DFT results

r²SCAN run on monoclinic ZrO2, Ag substitutional on Zr finished: distance from the Ag atom to its nearest neighbour, O (charge -3) = 2.25 Å, displacement of the Ag atom from the lattice site (charge -3) = 0.10 Å
ωB97M-V/C-PCM//B3LYP-D4 run on oxidation of SiH3–GeH3 (SiGe model cluster) at the Si–Ge bond by CH3COOOH(aq), 3 further explicit waters, etchant at 1 mol/L, one-step oxidation (remark: this method missed its lab check; the change with temperature is unreliable; ωB97M-V's barriers for Ge and SiGe are far above those from measured etch rates) finished: log10 of the Eyring rate per bond in s⁻¹ (80 °C, 1 mol/L of etchant) = -7.7
scalar-relativistic r2SCAN run on Mo + Hf system (two neutral atoms in free space), lowest electronic state found, positive if the Hf end is positive finished: dipole moment (0.35 Å apart) = -1.04 D, dipole moment (0.4 Å apart) = 0.05 D, dipole moment (0.45 Å apart) = -5.20 D, dipole moment (0.5 Å apart) = -1.76 D, dipole moment (0.6 Å apart) = 0.50 D, dipole moment (0.7 Å apart) = 0.55 D
PBE0-D3(BJ)//ωB97X-D3(BJ) run on gas-phase dissociative attachment (e + GeF(OH) → OH + GeF⁻) (remark: not checked against measurements) finished: thermochemical threshold energy at 0 K = 3.45 eV